AlH2F on Ir(111) was studied in detailed balance with unit sticking on RPBE//rev-vdW-DF2 (remark: the same calculation in rev-vdW-DF2 missed its lab check on binding energies; a bond is so stretched that an adsorbate may be little more than its pieces), where its log10 of the desorption rate constant in s⁻¹ at 200 °C equals -18.9, its log10 of the desorption rate constant in s⁻¹ at 300 °C equals -12.7 and its log10 of the desorption rate constant in s⁻¹ at 400 °C equals -8.4.
Within HSE, N on Si's site next to Pt on Si's site in diamond cubic Si (Fd-3m) (charge 0, spin 1/2, about C1 symmetry, nucleus: Si with 4 Si at 2.35 to 2.36 Å, 5.98 Å from the atom with the most spin) (remark: this charge is never the stable one; the isotropic part lacks core polarization) is found to have a ²⁹Si isotropic hyperfine coupling constant of -28.1 MHz and a ²⁹Si anisotropic hyperfine parameter b (with A∥ = a + 2b) of -3.93 MHz.
The reaction O-H* + Hf(NMe2)4 → O-Hf(NMe2)3* + HNMe2 (Hf(NMe2)4 = tetrakis(dimethylamido)hafnium) at a full inhibitor layer of (dimethylamino)trimethylsilane (bound by SiMe3(NMe2) + H* → SiC3H9* + C2H7N; 3.0 per nm²), less one molecule per cell, on hydroxylated monoclinic ZrO2(-111), with 4.5 bridging OH per nm² (1.33 nm² cell, gas at 10 Pa) was studied in transition-state theory on HSE06-D3(BJ)//r2SCAN+rVV10 (remark: not checked against measurements; with estimated vibrations), where its log10 of the net rate per site in s⁻¹ at 150 °C, ignoring competing reactions equals 0.5, its log10 of the net rate per site in s⁻¹ at 250 °C, ignoring competing reactions equals -0.8 and its log10 of the net rate per site in s⁻¹ at 350 °C, ignoring competing reactions equals -1.6.
Within r2SCAN+rVV10, an O atom (bonded to C and Ti, and to Si of the surface) of intact adsorbed Ti(OMe)4 on amorphous SiO2 with 4.1 OH groups/nm² (areal coverage of 0.69 per square nanometer) (remark: one small patch, and a learned potential made the glass; the surface is metastable, as it has a lower form) is found to have an O–C bond length of 1.44 Å, an O–Ti bond length of 2.12 Å, an adsorbate–substrate bond distance d(O–Si) of 1.71 Å and a height h above the top non-H atom of the adsorbate-free slab of 0.2 Å.